r2SCAN + SOC gives Mn2PtAu4 [C2/m] a manganese orbital moment m_orb for the [−0.20 0 1] spin direction of 0.005 μ_B, a platinum orbital moment m_orb for the [−0.20 0 1] spin direction of 0.023 μ_B, an orbital moment μL of Mn for b-axis magnetisation of 0.009 μ_B and an orbital moment μL of Pt for b-axis magnetisation of 0.026 μ_B.